## Ag1 Au1 Hf1 (space group I4mm)
OFR2 results
remark: doubtful: it includes the strain energy of another functional's geometry
E_form: -0.33 eV per atom

## Al1 Cu1 Ru1 (space group Imma)
DFT (PBEsol) results
E_form: -0.09 eV per atom

## Cr3FeAl4 (space group P4/mmm)
r2SCAN+rVV10 results
remark: not the ground state
E_form: -0.16 eV per atom

## Cu2CdSiTe4 (space group Ama2)
SevenNet-l3i5 (machine-learned potential) results
E_form: -0.17 eV per atom

## Ba1 Co1 La1 Mg2 (space group P4/mmm)
AM05 results
E_form: 0.00 eV per atom

## Ca1 Cu1 Te2 (space group P4/mmm)
WC results
E_form: -0.55 eV per atom

## Ta5VRhNi (space group P1), P1 order with 50% unlike pairs
PET-OMat-S (machine-learned potential) results
E_form: -0.18 eV per atom

## Hg1 Mg2 S3 (space group P3m1)
HSE06 hybrid DFT results
E_form: -1.09 eV per atom

## Al1 Ga2 Hf1 Zn3 (space group C2/c)
PET-MAD-S 1.6 (machine-learned potential) results
E_form: -0.17 eV per atom

## Eu1 Hg4 Sn4 Sr1 (space group P4mm)
SevenNet-l3i5 (machine-learned potential) results
E_form: -0.31 eV per atom

## Cr4 Ga1 Ni1 S8 (space group F-43m)
MACE-MPA-0 (machine-learned potential) results
E_form: -0.68 eV per atom

## GaIn4AsSb4 (space group R3m)
DFT (PBEsol) results
E_form: -0.06 eV per atom